{"formula": "Zn3CdP8", "sg": "P1", "xc": "DFT-LDA", "remark": "doubtful: it includes the strain energy of another functional's geometry", "energy of mixing from CdP2 and ZnP2 in the Pna21 structure [meV/atom]": 10.21}
{"formula": "ZnCd3P8", "sg": "P1", "xc": "DFT-LDA", "remark": "doubtful: it includes the strain energy of another functional's geometry", "energy of mixing from CdP2 and ZnP2 in the Pna21 structure [meV/atom]": 9.887}